Simulation summary

[rev-vdW-DF2//r2SCAN+rVV10] otherwise H-covered Si(001)-2×1, reaction SiH2I2(g) → SiH2I* + I* (dissociative adsorption) at the two atoms of one dimer (bare Si and bare Si), 2.36 nm² cell (remark: not checked against measurements): binding energy before reaction (negative if bound) = -0.65 eV, reaction energy ΔE, separated reactants → product = -2.59 eV